DFT results

Compound & Symmetry & Method & Cell volume per atom [Å³/atom] \\
\hline
trigonal Si$_2$SeCTe$_5$ & P3m1, #156 & rVV10 & 26 \\